Crystal	System	Method	Electron affinity [eV]
zinc-blende boron phosphide	(110) surface, 11.2-Å-thick slab	hybrid DFT (HSE06)	5.02